r2SCAN gives LaAu2GaAl4 (P4/nmm) a bulk elastic modulus of 102 GPa. r2SCAN predicts that monoclinic Ni2SbTe3 (C2/m) has a nearest-neighbour bond length d(Ni–Te) of 2.54 Å and a nearest-neighbour bond length d(Ni–Sb) of 2.60 Å. r²SCAN+U gives monoclinic CrTlF4 (C2/c) a n(Tl 6s) per atom summed over filled states of 1.8, a barycentre of the filled part of the Tl 6s band referenced to the valence band edge Ev of -2.25 eV, a n(Tl 6p) per atom summed over filled states of 0.5, a barycentre of the filled part of the Tl 6p band referenced to the valence band edge Ev of -3.41 eV, a n(Cr 3d) per atom summed over filled states of 3.9 and a barycentre of the filled part of the Cr 3d band referenced to the valence band edge Ev of -2.23 eV. r2SCAN gives Zr5Sb3As (P63/mcm) an As quadrupolar coupling constant CQ (absolute value) of 76.5 MHz and a frequency of the uppermost As NQR line of 38.2 MHz. r2SCAN gives Mg4Au5Zn (P4/mmm) a ΔEf of -0.54 eV/atom. r2SCAN gives hexagonal InPtU (P-62m) a bulk elastic modulus of 111 GPa. r2SCAN predicts that trigonal Ce2ONSe (P3m1) has a mean atoms-in-molecules (AIM) basin volume for Ce of 18.2 Å^3, a mean atoms-in-molecules (AIM) basin volume for O of 13.4 Å^3, a mean atoms-in-molecules (AIM) basin volume for N of 15.8 Å^3 and a mean atoms-in-molecules (AIM) basin volume for Se of 30.3 Å^3. r²SCAN+U predicts that Ba2TiO3F (P4/nmm) has an energy separation to the next valence band of the same spin of 0.00 eV. r2SCAN predicts that tetragonal Al8Au4YSi (I4/mmm) has a DOS at EF with SOC of 0.25 per eV per atom. r2SCAN gives cubic BiAgCu4 (F-43m) a bulk elastic modulus of 113 GPa. HSE06 gives orthorhombic PdRb2Te2 (Immm) a calculated energy band gap of 1.10 eV. r2SCAN predicts that tetragonal AgCo2La5 (I4/mcm) has a n(La 5d) per atom summed over filled states of 2.3, a centre of gravity of the occupied La 5d states with respect to the Fermi energy of -1.52 eV, a n(La 4f) per atom summed over filled states of 0.2, a centre of gravity of the occupied La 4f states with respect to the Fermi energy of -1.12 eV, a n(Co 3d) per atom summed over filled states of 7.8 and a centre of gravity of the occupied Co 3d states with respect to the Fermi energy of -1.71 eV. r2SCAN gives BaAuGe2 (Cmcm) a reflectance (λ = 450 nm) of 44 %, a reflectance (λ = 550 nm) of 44 %, a reflectance (λ = 633 nm) of 47 % and a reflectance (λ = 650 nm) of 48 %. r2SCAN gives orthorhombic Ag9Mg3La2 (C222) a La 5d projected DOS at the Fermi level (states/eV per La atom) of 1.21, a La 4f projected DOS at the Fermi level (states/eV per La atom) of 0.14 and an Ag 4d projected DOS at the Fermi level (states/eV per Ag atom) of 0.032. r²SCAN+rVV10 shifted to the HSE06 gap gives monoclinic C12H6CdF2N2O4 (C2/c) a direct absorption edge (α = 1 μm⁻¹) of 4.87 eV, a calculated absorption onset relative to the band gap of 0.22 eV, a direct absorption edge (α = 10 μm⁻¹) of 5.13 eV, a direct absorption coefficient at 589 nm of 0.00 per μm and an ideal solar cell efficiency for a 0.5 μm thick absorber with direct absorption only of 0.0 %. r2SCAN gives cubic AlIrRhMn (F-43m) a ΔEf of -0.80 eV/atom. r2SCAN predicts that orthorhombic Zn3Au5 (Cmmm) has a mean atoms-in-molecules (AIM) basin volume for Au of 19.1 Å^3 and a mean atoms-in-molecules (AIM) basin volume for Zn of 11.4 Å^3. r2SCAN gives Y4Ga2S (C2/m) a density of states at the Fermi level of 0.46 per eV per atom. r²SCAN+rVV10 predicts that monoclinic HgAg2GeTe2S2 (C2) has a stiffness matrix element C11 of 59.1 GPa, a stiffness matrix element C12 of 35.6 GPa, a stiffness matrix element C13 of 28.6 GPa, a stiffness matrix element C22 of 52.6 GPa, a stiffness matrix element C23 of 36.8 GPa and a stiffness matrix element C33 of 60.3 GPa. r2SCAN gives cubic RuGaSr2O6 (Fm-3m) a total magnetic moment per atom of 0.00 μ_B/atom. HSE06 predicts that trigonal IrCrYO6 (P-31c) has a max abs(m) in Cr atomic spheres of 2.34 μ_B, a max abs(m) in Ir atomic spheres of 1.15 μ_B and a max abs(m) in O atomic spheres of 0.17 μ_B. r2SCAN predicts that hexagonal Al3CuNi2Sc3 (P-62m) has a n(Al 3p) per atom summed over filled states of 2.6 and a centre of gravity of the occupied Al 3p states with respect to the Fermi energy of -2.70 eV. r2SCAN predicts that CrMn6P4 (P-6m2) has a n(Cr 3d) per atom summed over filled states of 5.0, a centre of gravity of the occupied Cr 3d states with respect to the Fermi energy of -2.11 eV, a n(Mn 3d) per atom summed over filled states of 5.9, a centre of gravity of the occupied Mn 3d states with respect to the Fermi energy of -2.50 eV, a n(P 3p) per atom summed over filled states of 3.8 and a centre of gravity of the occupied P 3p states with respect to the Fermi energy of -5.09 eV. r2SCAN gives RaTcF6 (R-3m) a me* (∥ ab) of 32 mₑ. r2SCAN predicts that cubic Ga6CoLa2 (Fm-3m) has an EFG tensor eigenvalue Vzz for La of 0.06 ×10²¹ V/m², an EFG asymmetry parameter η at the La site of 0.00, a La quadrupolar coupling constant CQ (absolute value) of 0.282 MHz, a frequency of the uppermost La NQR line of 0.060 MHz, an EFG tensor eigenvalue Vzz for Co of 0.03 ×10²¹ V/m² and an EFG tensor eigenvalue Vzz for Ga of -0.80 ×10²¹ V/m². r²SCAN shifted to the HSE06 gap gives NaGaS3 (P21) an index of refraction at 589 nm almost perpendicular to the ab-plane of 2.13, an index of refraction for b-polarized light (589 nm) of 2.22 and a n(589 nm) at 5° from the a axis of 2.37. r2SCAN gives tetragonal Fe2LaSiB (I4mm) a total magnetic moment per atom of 0.00 μ_B/atom. r2SCAN gives 193Ir Mössbauer spectroscopy of monoclinic Ir4Co3Fe2 (C2/m) an average isomer shift relative to Ir metal of 0.59 mm/s. r²SCAN+rVV10 predicts that monoclinic C8H12HgN2S2 (C2/c) has an average QTAIM charge of N of -1.11 e, an average QTAIM charge of H of 0.16 e, an average QTAIM charge of Hg of 0.59 e, an average QTAIM charge of C of 0.03 e and an average QTAIM charge of S of -0.27 e. r²SCAN+U gives tetragonal Mn2GdRaO5 (P4/mmm) a density of states at the Fermi level of 0.085 per eV per atom. r²SCAN+U predicts that BaMo2(P2O7)2 (C2/c) has a me* of 3.80 mₑ. r2SCAN gives Ba2UBe2P4 (C2/m) a ΔEf of -1.03 eV/atom.